First-principles data

We ran r2SCAN on monoclinic Ag2ZnF8 (P2_1/c) and found that its electronic part of the relative permittivity (εel) is 3.53, its ε_ion is 2.64, its refraction index is 1.88, its Δn is 0.505, its reflectivity below the band gap is 0.093 and its αe is 16.1 Å³ per formula unit.
When BiScO3 (R3m) is calculated with HSE06, the electronic part of the relative permittivity (εel) is 4.48, the refraction index is 2.12, the Δn is 0.053, the reflectivity below the band gap is 0.128 and the αe is 9.41 Å³ per formula unit.
When orthorhombic Lu(OH)2Cl (Pnma) is calculated with r2SCAN and r2SCAN+rVV10, the electronic part of the relative permittivity (εel) is 3.37, the ε_ion is 5.87, the refraction index is 1.84, the Δn is 0.061, the reflectivity below the band gap is 0.087 and the αe is 7.09 Å³ per formula unit.
We ran r2SCAN and HSE06 on monoclinic Na2CuP2O7 (C2/c) and found that its electronic part of the relative permittivity (εel) is 2.44, its ε_ion is 2.47, its refraction index is 1.56, its Δn is 0.015, its reflectivity below the band gap is 0.048 and its αe is 11.8 Å³ per formula unit.
We ran r2SCAN+U and HSE06 on Sr2FeAsO6 (Fm-3m) and found that its electronic part of the relative permittivity (εel) is 4.53, its ε_ion is 23.9, its refraction index is 2.13, its Δn is 0.000, its reflectivity below the band gap is 0.130 and its αe is 14.7 Å³ per formula unit.
We ran HSE06 on tetragonal KCoO2 (I-42d) and found that its electronic part of the relative permittivity (εel) is 4.41, its refraction index is 2.10, its Δn is 0.070, its reflectivity below the band gap is 0.126 and its αe is 7.51 Å³ per formula unit.
We ran HSE06 on monoclinic CrPSeS3 (C2/m) and found that its electronic part of the relative permittivity (εel) is 6.52, its refraction index is 2.55, its Δn is 0.659, its reflectivity below the band gap is 0.191 and its αe is 19.4 Å³ per formula unit.
We ran r2SCAN and r2SCAN+rVV10 on chalcopyrite lithium gallium telluride and found that its electronic part of the relative permittivity (εel) is 6.66, its ε_ion is 2.34, its refraction index is 2.58, its Δn is 0.101, its reflectivity below the band gap is 0.195 and its αe is 18.4 Å³ per formula unit.
We ran HSE06 on V2Ru3Ge2 (R3m) and found that its electronic part of the relative permittivity (εel) is 27.7, its refraction index is 5.27, its Δn is 0.109, its reflectivity below the band gap is 0.463 and its αe is 21.7 Å³ per formula unit.
We ran r2SCAN+rVV10 and HSE06 on triclinic C16H12MnN2O4 (P-1) and found that its electronic part of the relative permittivity (εel) is 3.18, its ε_ion is 1.16, its refraction index is 1.78, its Δn is 0.483, its reflectivity below the band gap is 0.079 and its αe is 32.9 Å³ per formula unit.
We ran r2SCAN and r2SCAN+rVV10 on monoclinic Hg2O(NO3) (P2_1/c) and found that its electronic part of the relative permittivity (εel) is 4.38, its ε_ion is 5.39, its refraction index is 2.09, its Δn is 0.416, its reflectivity below the band gap is 0.125 and its αe is 13.0 Å³ per formula unit.
When melilite-type Na2ZnV2O7 is calculated with HSE06, the electronic part of the relative permittivity (εel) is 2.92, the refraction index is 1.71, the Δn is 0.127, the reflectivity below the band gap is 0.068 and the αe is 16.0 Å³ per formula unit.